Simulation summary

At the DFT (PBEsol) level, orthorhombic WOS (Cmmm, No. 65) (-1% uniaxial deformation along [100]) shows a maximum distance from S to its first-shell neighbors of 2.372 angstrom and a mean transverse strain ε$_{trans}$ of 0.330 %.